Simulation summary

[HSE06@PBE] Sn₃ZnO₄, freestanding sheet: calculated band gap = 3.46 eV
[DFT-PBEsol] Ba₂SrCaTi₄O₁₂ in No. 139, (110)-plane biaxial strain: +2%: calculated band gap = 1.79 eV
[DFT (LDA)] InAlS₃ in No. 161, (0001)-plane biaxial strain: +2%: calculated band gap = 1.17 eV
[DFT-PBE] Sc₂GaN₃ in No. 164: calculated band gap = 0.80 eV